Simulation summary

Formula; Space group; Case; Functional; Result
Mg2Y2LuIn; P-3m1; -0.75% biaxial strain in the (0001) plane; DFT-HSE06; "density of states within about 0.2 eV of the Fermi energy 0.558 states/eV per atom; ΔE vs. the undeformed cell 1.279 meV/atom; mean in-plane stress σ_∥ (positive = tensile) -1.077 GPa"
As1 In3 S3; Cm; -; DFT-HSE06; volume 28 Å^3/atom